Simulation summary

Formula, Case, Functional, "Shortest C-Ru distance (adsorbate C, surface Ru) [Å]", "Shortest O-Ru distance (adsorbate O, surface Ru) [Å]", C–H bond distance in the adsorbate [Å], C–O bond distance in the adsorbate [Å]
HCO adsorbed on Ru(0001) precovered with 1.3 cod per nm², "1.59 nm² cell, cod: 1,5-cyclooctadiene", rev-vdW-DF2, 2.10, 2.06, 1.11, 1.33